First-principles data

1. SrLaAsSe [R3m], P substituting for Se, 1 in 7: optB88-vdW (remark: doubtful) total spin moment m_s of the cell 0.183 Bohr magnetons, largest local spin magnetic moment μ_spin 0.025 Bohr magnetons